Simulation summary

Mg2(PO4)Cl (Pna21) / DFT-r2SCAN (remark: signs depend on the cell's orientation) / piezoelectric coefficient e15 -0.21 C m⁻² / piezoelectric coefficient e24 -0.56 C m⁻² / piezoelectric coefficient e31 -0.58 C m⁻² / piezoelectric coefficient e32 -0.52 C m⁻² / piezoelectric coefficient e33 0.21 C m⁻²